compound  space group  functional  energy of formation [eV/atom]
Cs₂RbHgF₆  Fm3̄m  DFT (r2SCAN)  -2.3
Rb3KAg2H6  P-3m1  DFT (r2SCAN)  -0.2
Ti₅NbFe₄  P4/mmm  DFT (r2SCAN)  -0.2
HfZr6Nb  Amm2  DFT (r2SCAN)  0.1
ZrIr2Cu  P4/mmm  DFT (r2SCAN)  -0.6
RbOs3O9  P6/mmm  DFT (r2SCAN)  -1.3
CsSmTe₂  R3̄m  r2SCAN+rVV10  -1.7
SrCa₇Mn₇TiO₂₄  R3m  r2SCAN+U  -2.6
ordered Rb₀.₅K₂.₅As  P3m1  r2SCAN+rVV10  -0.5
RbK2AlAs2  Ibam  r2SCAN+rVV10  -0.6
CaCo₃As₂  C2/m  DFT (r2SCAN)  -0.4
Y2Pd5Au  Pbam  DFT (r2SCAN)  -0.9